DFT results

Formula & System & Theory & Remark & ¹⁷O quadrupolar coupling constant C_Q [MHz] & Asymmetry η_Q of the quadrupole coupling tensor \\
\hline
amorphous InGaZnO4 & O atom (bonded to 2 In and 2 Zn; 3.93 Å from the defect) at an O vacancy (charge +2; the missing O was bonded to 2 Ga and 1 Zn; nearest metals Zn at 1.6 Å, Ga at 2.3 Å, Ga at 2.3 Å, Ga at 2.6 Å and Ga at 3.2 Å) & r²SCAN & such values missed their lab check; a learned potential made the glass & 3.30 & 0.19 \\